We ran r²SCAN+rVV10 on In4SnTeI4 (I4) and found that its calculated band gap is 1.2 eV.

We ran DFT-HSE06 on alpha-Zn2V2O7 (C2/c) and found that its calculated band gap is 4.0 eV.

We ran DFT-HSE06 on Mn3 O6 Sb2 Sm4 (I4/mmm, #139) (remark: 4f levels left out) and found that its calculated band gap is 0.0 eV.

We ran r²SCAN+rVV10 on AgNO$_{3}$·H$_{2}$O (C2, #5) and found that its calculated band gap is 2.1 eV.

We ran r²SCAN+D4 on Bi1 Br3 La2 O3 (P2$_{1}$/m, #11) and found that its calculated band gap is 4.1 eV.

We ran DFT-r2SCAN on Nb1 Ru3 Y2 (P6$_{3}$/mmc, #194) and found that its calculated band gap is 0.0 eV.

We ran DFT-HSE06 on InGaS2 (I4/mcm) and found that its calculated band gap is 0.4 eV.

When Cl2 Hf1 Si1 Zr1 (P3m1, #156) is calculated with r²SCAN+rVV10, the calculated band gap is 0.0 eV.